Relaxed structures from a DFT study of Ga on Al's site near the interface of Al2O3 on GaN(0001)

They can include metastable forms and reference structures, such as a clean host or a free molecule. Learned potentials proposed many of the starting structures, and made any amorphous part.

A periodic cell (Al103Ga151H8N150O158), relaxed in HSE06:
570
Lattice="11.037 11.47 0 -11.92 11.47 0 -0.3313 -0.3754 23.6772" pbc="T T T"
N -3.617 5.499 0.045
N 0.791 10.09 0.039
N 0.356 21.563 0.044
N 2.524 4.008 0.078
N -0.524 4.787 0.128
N -3.181 13.925 0.119
N 8.3 13.929 0.118
N 2.085 15.477 0.081
N -0.963 16.259 0.127
N -4.056 16.972 0.08
N 0.337 1.69 0.199
N 4.744 6.27 0.173
N -4.517 8.556 0.154
N 6.957 8.563 0.158
N -7.574 9.367 0.188
N 3.901 9.369 0.19
N -5.381 11.644 0.24
N 6.096 11.647 0.24
N -0.107 13.161 0.197
N 4.306 17.738 0.172
N 1.681 7.065 0.259
N -1.435 7.833 0.294
N -2.324 10.889 0.283
N 9.156 10.893 0.283
N 1.244 18.536 0.26
N -1.867 19.309 0.297
Ga -8.931 10.632 0.746
Ga 2.542 10.631 0.744
Ga -6.761 12.955 0.678
Ga 4.716 12.958 0.676
Ga -9.761 13.668 0.704
Ga 1.716 13.667 0.705
Ga -4.569 15.198 0.686
Ga 6.912 15.211 0.676
Ga -1.003 3.011 0.775
Ga 1.224 5.245 0.804
Ga -1.903 6.005 0.804
Ga -4.923 6.752 0.773
Ga 3.476 7.579 0.824
Ga 0.34 8.36 0.836
Ga -5.811 9.829 0.829
Ga 5.663 9.835 0.832
Ga -0.514 11.339 0.8
Ga -1.446 14.482 0.772
Ga -7.61 15.941 0.752
Ga 3.871 15.942 0.753
Ga 0.787 16.716 0.805
Ga -2.327 17.484 0.813
Ga -5.376 18.235 0.78
Ga 3.041 19.047 0.822
Ga -0.093 19.834 0.841
Ga -0.954 22.811 0.802
Ga -2.795 9.084 0.886
Ga 8.685 9.088 0.884
Ga -3.62 12.199 0.856
Ga 7.858 12.203 0.855
N 2.113 2.206 2.675
N -0.976 2.976 2.725
N 4.306 4.494 2.715
N 1.227 5.267 2.745
N -4.948 6.79 2.733
N 6.529 6.792 2.736
N -8.937 10.627 2.711
N 2.539 10.627 2.709
N -0.526 11.378 2.742
N 10.954 11.378 2.743
N -6.735 12.916 2.669
N 4.742 12.917 2.666
N 1.67 13.676 2.675
N -1.418 14.447 2.724
N -4.524 15.202 2.681
N 6.954 15.202 2.677
N 3.865 15.964 2.715
N 0.787 16.737 2.747
N -1.866 6.018 2.755
N 3.436 7.567 2.759
N 0.353 8.334 2.77
N -2.756 9.094 2.808
N 8.723 9.095 2.807
N -5.83 9.858 2.765
N 5.646 9.859 2.767
N -3.631 12.164 2.782
N 7.847 12.165 2.781
N -2.305 17.49 2.759
N 2.996 19.037 2.758
N -0.086 19.805 2.774
Ga -8.488 12.41 3.345
Ga 2.99 12.41 3.344
Ga -6.282 14.689 3.335
Ga 5.198 14.689 3.334
Ga 0.354 1.701 3.361
Ga 2.548 3.98 3.362
Ga -0.537 4.753 3.389
Ga -3.638 5.502 3.361
Ga 4.761 6.277 3.361
Ga 1.671 7.047 3.396
Ga -1.421 7.806 3.391
Ga -4.522 8.571 3.406
Ga 6.956 8.574 3.407
Ga -7.609 9.361 3.374
Ga 3.867 9.362 3.375
Ga 0.795 10.116 3.403
Ga -2.299 10.886 3.401
Ga 9.18 10.888 3.4
Ga -5.412 11.658 3.37
Ga 6.065 11.66 3.37
Ga -0.088 13.171 3.36
Ga -3.192 13.957 3.374
Ga 8.285 13.958 3.372
Ga 2.108 15.449 3.363
Ga -0.976 16.222 3.391
Ga -4.079 16.973 3.362
Ga 4.322 17.746 3.359
Ga 1.233 18.517 3.397
Ga -1.861 19.279 3.394
Ga 0.356 21.587 3.405
N 0.348 1.694 5.318
N 2.54 3.985 5.321
N -0.535 4.75 5.342
N -3.63 5.518 5.313
N 4.759 6.291 5.314
N 1.664 7.043 5.343
N -1.416 7.808 5.341
N -4.512 8.588 5.348
N 6.967 8.589 5.349
N -7.612 9.357 5.325
N 3.866 9.358 5.325
N 0.784 10.107 5.346
N -2.293 10.882 5.348
N 9.185 10.882 5.347
N -5.402 11.653 5.319
N 6.077 11.654 5.318
N -8.496 12.408 5.304
N 2.982 12.407 5.303
N -0.094 13.164 5.318
N -3.179 13.941 5.329
N 8.299 13.942 5.327
N -6.277 14.696 5.295
N 5.202 14.696 5.294
N 2.099 15.454 5.321
N -0.976 16.22 5.343
N -4.071 16.988 5.313
N 4.318 17.761 5.313
N 1.223 18.513 5.344
N -1.857 19.279 5.342
N 0.344 21.577 5.348
Ga 4.315 4.501 5.927
Ga -6.733 12.919 5.949
Ga 4.744 12.919 5.949
Ga 3.874 15.971 5.927
Ga -0.087 -0.083 5.993
Ga 2.104 2.202 5.975
Ga -0.969 2.964 5.978
Ga 1.225 5.261 5.988
Ga -1.868 6.024 5.966
Ga -4.948 6.796 5.951
Ga 6.531 6.796 5.951
Ga -8.045 7.568 5.953
Ga 3.432 7.568 5.953
Ga 0.345 8.322 5.988
Ga -2.733 9.092 5.975
Ga 8.746 9.093 5.975
Ga -5.844 9.871 5.959
Ga 5.634 9.871 5.959
Ga -8.933 10.63 5.976
Ga 2.544 10.631 5.975
Ga -0.529 11.387 5.993
Ga -3.631 12.152 5.963
Ga 7.847 12.153 5.962
Ga 1.663 13.672 5.975
Ga -1.41 14.434 5.98
Ga -4.513 15.209 5.952
Ga 6.965 15.209 5.951
Ga 0.784 16.731 5.989
Ga -2.309 17.495 5.967
Ga -0.096 19.792 5.988
N 2.096 2.201 7.935
N -0.959 2.953 7.939
N -4.065 3.741 7.9
N 4.313 4.513 7.87
N -1.871 6.022 7.916
N -4.938 6.815 7.895
N 6.541 6.815 7.894
N -8.052 7.574 7.902
N 3.426 7.575 7.902
N 0.348 8.314 7.941
N -2.714 9.091 7.924
N -5.846 9.883 7.906
N 5.632 9.883 7.905
N -8.945 10.63 7.923
N 2.533 10.63 7.923
N -11.994 11.376 7.948
N -0.515 11.376 7.949
N -3.627 12.141 7.915
N 7.852 12.141 7.914
N -6.745 12.922 7.895
N 4.733 12.922 7.895
N 1.655 13.671 7.935
N -1.4 14.423 7.94
N -4.506 15.212 7.901
N 3.871 15.982 7.87
N -2.312 17.492 7.916
N -0.094 19.784 7.941
N -3.155 20.562 7.924
N 1.217 5.261 7.959
N 0.776 16.731 7.96
Ga -2.741 2.455 8.537
Ga 2.571 3.98 8.541
Ga -6.71 6.3 8.488
Ga 4.769 6.301 8.488
Ga -4.501 8.617 8.514
Ga 6.978 8.618 8.514
Ga -7.615 9.365 8.538
Ga 3.864 9.365 8.538
Ga -3.182 13.924 8.537
Ga -6.286 14.705 8.502
Ga 5.193 14.706 8.502
Ga 2.13 15.449 8.542
Ga 0.349 1.671 8.627
Ga -0.574 4.749 8.577
Ga -3.636 5.529 8.556
Ga 1.677 7.057 8.574
Ga -1.412 7.789 8.583
Ga -10.688 10.084 8.612
Ga 0.791 10.084 8.612
Ga -2.284 10.88 8.576
Ga 9.195 10.881 8.576
Ga -5.408 11.674 8.554
Ga 6.07 11.674 8.552
Ga -8.497 12.403 8.581
Ga 2.981 12.403 8.582
Ga -0.092 13.14 8.629
Ga -1.015 16.219 8.578
Ga -4.077 16.999 8.556
Ga 1.236 18.527 8.575
Ga -1.854 19.259 8.584
N -6.695 6.321 10.411
N 4.784 6.321 10.41
N -4.489 8.67 10.445
N 6.99 8.67 10.445
N -6.289 14.727 10.428
N 5.19 14.728 10.428
N -2.737 2.46 10.472
N 2.601 3.979 10.502
N -3.664 5.536 10.517
N -1.407 7.754 10.536
N -7.625 9.377 10.477
N 3.854 9.378 10.478
N -2.259 10.887 10.523
N 9.219 10.888 10.523
N -5.432 11.721 10.501
N 6.047 11.721 10.499
N -8.521 12.398 10.536
N 2.957 12.399 10.538
N -3.178 13.929 10.472
N 2.159 15.448 10.503
N -4.105 17.005 10.518
N -1.849 19.225 10.537
N 0.345 1.638 10.623
N -0.602 4.746 10.551
N 1.7 7.03 10.558
N -10.675 10.02 10.576
N 0.805 10.019 10.577
N -0.095 13.107 10.626
N -1.044 16.216 10.552
N 1.257 18.5 10.558
Ga -4.087 3.722 11.047
Ga 1.224 5.218 11.002
Ga -4.528 15.191 11.046
Ga 0.782 16.688 11.003
Ga -1.004 2.932 11.14
Ga 4.378 4.559 11.068
Ga -4.965 6.873 11.067
Ga 6.514 6.874 11.067
Ga -7.987 7.588 11.081
Ga 3.493 7.59 11.081
Ga -2.704 9.111 11.088
Ga 8.775 9.112 11.088
Ga -5.847 9.925 11.059
Ga 5.633 9.926 11.057
Ga -1.445 14.401 11.14
Ga 3.935 16.028 11.07
Ga 2.123 2.216 11.198
Ga -8.939 10.615 11.204
Ga 2.54 10.616 11.206
Ga -3.638 12.146 11.164
Ga 7.841 12.147 11.164
Ga -6.773 12.994 11.164
Ga 4.707 12.994 11.162
Ga 1.682 13.687 11.203
Ga -1.944 6.023 11.269
Ga 0.34 8.237 11.25
Ga -11.987 11.272 11.293
Ga -0.508 11.271 11.293
Ga -2.385 17.493 11.27
Ga -0.101 19.708 11.25
H -3.597 12.111 12.704
H 7.882 12.114 12.704
O 1.093 5.031 12.834
O -4.889 7.393 12.83
O 6.593 7.395 12.83
O 0.653 16.505 12.834
O -7.591 7.51 12.882
O 3.893 7.513 12.88
O -2.398 8.963 12.917
O -6.149 9.997 12.874
O 5.335 10 12.873
O -7.127 13.41 12.937
O 4.359 13.406 12.934
O -4.606 14.84 12.869
O 6.873 14.844 12.87
O -7.153 16.248 12.916
O 4.318 16.246 12.919
O -2.837 20.437 12.918
O 1.838 2.459 13.037
O 1.397 13.936 13.042
O -1.085 3.007 13.078
O -2.444 6.139 13.131
O -0.241 10.707 13.09
O -8.921 10.836 13.09
O 2.559 10.838 13.094
O -1.527 14.478 13.077
O -2.883 17.611 13.132
O -0.684 22.184 13.091
O 0.228 7.852 13.16
O -0.212 19.327 13.161
Al -3.332 7.677 13.659
Al -6.318 14.776 13.741
Al 5.157 14.775 13.741
Al -3.77 19.149 13.66
Al 0.511 3.589 13.784
Al -6.18 8.386 13.802
Al 5.304 8.389 13.802
Al 0.065 15.064 13.786
Al -2.758 2.906 13.881
Al 4.039 6.079 13.908
Al 0.838 6.378 13.938
Al -7.315 10.893 13.938
Al 4.169 10.895 13.935
Al -3.199 14.374 13.882
Al 3.589 17.547 13.913
Al 0.395 17.851 13.937
Al -0.904 9.205 14.063
Al -1.345 20.679 14.065
Al -10.346 11.139 14.305
Al 1.132 11.132 14.308
Al -9.075 13.867 14.517
Al 2.392 13.871 14.53
O 2.436 6.2 14.746
O -3.263 12.803 14.747
O 8.214 12.805 14.748
O -0.289 5.236 14.826
O -4.509 8.625 14.848
O 6.975 8.625 14.848
O -0.731 16.707 14.825
O 1.988 17.673 14.756
Al -2.141 5.741 14.909
Al -2.583 17.212 14.913
O -7.224 9.421 14.972
O 4.261 9.426 14.971
O -6.385 11.939 15.006
O 5.089 11.944 15.007
O -7.797 15.055 14.994
O 3.676 15.053 15.001
O -6.392 6.867 15.054
O 5.088 6.87 15.055
O -1.84 7.625 15.101
O -2.276 19.099 15.101
O 0.424 0.784 15.18
O -2.511 4.026 15.175
O 0.707 9.619 15.232
O -2.033 10.248 15.209
O 9.45 10.255 15.212
O -8.872 12.213 15.211
O 2.6 12.219 15.222
O -0.022 12.25 15.172
O -5.263 14.446 15.218
O 6.212 14.45 15.219
O -2.951 15.495 15.173
O 0.27 21.098 15.232
O 1.36 3.143 15.348
Al -1.774 11.972 15.364
Al 9.708 11.981 15.365
O 0.906 14.614 15.356
Al -4.895 12.643 15.583
Al 6.581 12.645 15.581
O -3.951 5.948 15.664
O -4.394 17.415 15.663
Al -3.512 9.641 15.932
Al 7.972 9.641 15.932
Al -4.977 7.328 16.119
Al 6.506 7.328 16.12
Al -4.018 4.226 16.285
Al -4.459 15.692 16.286
Al 2.431 6.496 16.493
O -4.217 11.095 16.548
O 7.258 11.093 16.545
Al -7.416 12.308 16.493
Al 4.058 12.313 16.495
Al 1.979 17.96 16.505
Al 0.63 1.988 16.632
Al -0.153 5.084 16.629
Al 0.183 13.44 16.633
Al -0.602 16.532 16.627
Al -7.41 9.157 16.66
Al 4.076 9.163 16.659
Al -7.581 15.425 16.722
Al 3.903 15.427 16.727
O -1.147 1.47 16.827
O -8.895 8.217 16.842
O 2.597 8.218 16.836
O -1.59 12.91 16.835
O 0.749 6.53 16.863
Al 0.971 9.07 16.883
O 0.307 17.961 16.897
Al 0.533 20.568 16.887
O -1.745 5.829 16.961
Al -1.868 7.611 17.018
O -2.19 17.294 16.952
Al -2.301 19.078 17.022
O -3.513 8.28 17.078
O 7.974 8.281 17.078
O -5.77 12.902 17.197
O 5.711 12.906 17.195
O -6.154 8.054 17.349
O 5.332 8.06 17.349
O -8.109 13.83 17.276
O 3.377 13.834 17.29
O 3.219 5.21 17.403
O -0.719 8.898 17.436
O -6.006 15.982 17.364
O 5.48 15.986 17.37
O 2.792 16.685 17.41
O -1.153 20.372 17.435
O 0.017 3.577 17.504
O -7.504 10.752 17.458
O 3.979 10.756 17.459
O -0.453 15.023 17.506
O -2.973 3.824 17.769
O -3.409 15.284 17.762
Al -1.93 2.457 18.023
Al -2.353 13.926 18.022
Al -4.769 11.833 18.068
Al 6.704 11.829 18.063
O -10.414 12.874 18.125
O 1.063 12.862 18.118
O 1.544 9.845 18.467
O -9.931 9.855 18.474
Al -2.419 5.36 18.697
O 8.054 12.645 18.745
Al -2.86 16.825 18.687
O -3.422 12.652 18.751
O -1.788 7.218 19.002
Al -8.633 13.79 18.961
Al 2.858 13.792 18.976
O -2.221 18.685 18.99
Al -6.413 7.683 19.065
Al 5.064 7.686 19.063
Al -1.21 9.307 19.116
Al -1.645 20.781 19.114
O -5.573 10.797 19.246
O 5.904 10.802 19.247
Al 1.087 11.443 19.2
Al -10.389 11.452 19.207
Al -6.045 16.109 19.193
Al 5.448 16.11 19.197
O -0.634 11.02 19.313
O 1.694 15.149 19.346
O -1.075 22.499 19.307
Al 0.305 3.475 19.379
O 2.131 3.681 19.358
O -0.775 4.963 19.449
Al 2.918 5.326 19.37
O -6.832 6.015 19.418
O 4.633 6.019 19.408
O 1.659 6.648 19.447
O -7.74 8.817 19.425
O 3.737 8.818 19.423
O -2.799 10.118 19.368
O 8.685 10.12 19.378
Al -7.392 10.655 19.356
Al 4.087 10.655 19.357
Al -0.132 14.938 19.381
O -1.212 16.428 19.444
Al 2.486 16.792 19.374
O -0.924 2.206 19.492
O -1.353 13.662 19.497
O 1.23 18.116 19.462
Al 1.933 8.449 19.65
O -8.533 12.074 19.599
O 2.946 12.072 19.6
O -3.945 5.202 19.707
Al -2.061 11.972 19.681
Al 9.418 11.977 19.682
O -7.126 14.737 19.66
O 4.365 14.748 19.677
O -4.399 16.685 19.667
Al 1.492 19.919 19.653
Al -0.208 6.669 19.819
Al -0.644 18.134 19.81
O -4.993 8.104 19.944
Al -4.371 9.692 19.872
Al 7.108 9.701 19.876
O 6.475 8.118 19.95
O 0.104 8.503 20.084
O -0.336 19.971 20.081
O -10.343 11.196 21.139
O 1.137 11.185 21.135
O 0.529 3.625 21.31
O 3.021 5.152 21.302
O -7.508 10.625 21.323
O 3.971 10.623 21.324
O 0.106 15.096 21.308
O 2.608 16.605 21.303
O -2.605 12.091 21.413
O 8.879 12.11 21.414
O -5.193 13.569 21.357
O 6.292 13.573 21.354
O 2.031 8.649 21.47
O -9.447 8.659 21.471
O -6.176 16.23 21.515
O 5.362 16.249 21.538
O -2.518 3.861 21.591
O -0.704 6.317 21.559
O -4.242 9.758 21.641
O 7.232 9.782 21.644
O -8.52 13.758 21.555
O 2.963 13.754 21.551
Al -6.693 14.41 21.55
Al 4.797 14.419 21.56
O -2.905 15.268 21.569
O -1.144 17.785 21.555
Al -3.879 5.131 21.654
O -3.464 6.921 21.73
O -6.656 7.645 21.748
O -1.454 9.258 21.75
Al -8.759 11.929 21.678
Al 2.718 11.926 21.676
Ga -4.31 16.594 21.703
O -3.887 18.465 21.726
O 4.82 7.647 21.752
Al 0.471 9.593 21.767
O -1.88 20.751 21.753
Al 0.035 21.074 21.773
Al 2.229 3.648 21.861
Al -0.874 4.52 21.922
Al -4.853 8.07 21.893
Al 6.62 8.093 21.896
Al -3.577 13.588 21.906
Al 7.903 13.61 21.91
Al 1.8 15.114 21.868
Al -1.296 15.985 21.919
Al 4.453 5.905 21.988
Al -7.82 9.008 22.009
Al 3.654 9.008 22.011
Al 4.035 17.368 21.988
Al -1.856 7.524 22.146
Al -2.716 10.471 22.142
Al 8.765 10.486 22.141
Al -2.273 19.013 22.148
H -0.018 1.296 22.857
H 1.347 6.717 22.918
H -5.677 11.238 22.898
H 5.802 11.238 22.898
H -0.46 12.765 22.856
H 0.908 18.189 22.919
N -8.827 11.985 23.655
N 2.648 11.985 23.654
N -6.661 14.337 23.662
N 4.816 14.339 23.656
